Calculated properties

Compound & Symmetry & System & Theory & Atomic volume [A^3/atom] \\
\hline
Sr$_{3}$TiAl$_{2}$O$_{9}$ & P$\bar{3}$m1 & +2% [0001] uniaxial strain & DFT (r2SCAN) & 11.4 \\